Simulation summary

* Pt$_5$Ni$_4$, (001) film, ~8 Å thick ({210} of the parent cubic lattice): MVS net magnetic moment μ 0.6 μ_B/atom
* rhombohedral AgCrTe$_2$ (R$\bar{3}$m, No. 166), (11$\bar{2}$0) surface plane, slab thickness = 7.9 Å: HSE06 net magnetic moment μ 0.8 μ_B/atom
* ScTi4In5 (P4/mmm): optPBE-vdW (remark: doubtful) net magnetic moment μ 0.1 μ_B/atom
* tetragonal FeRh$_2$Pt (I$\bar{4}$m2, No. 119): LDA net magnetic moment μ 0.8 μ_B/atom